Crystal & System & Method & Remark & Thermodynamically stable charge state with EF at the 4H-SiC valence band maximum [e] & Stable charge state at the CBM of 4H-SiC [e] \\
\hline
Si vacancy near the interface of SiO2 on the polar faces of 4H-SiC (model 4) & 3.8 Å into the 4H-SiC from interface 2, the C face, (000-1), of 4H-SiC against SiO2, at a site bonded to 4 C & HISS & one site in one model; shallow levels aren't counted; the defect moves or rebonds away from this site & 2 & -3 \\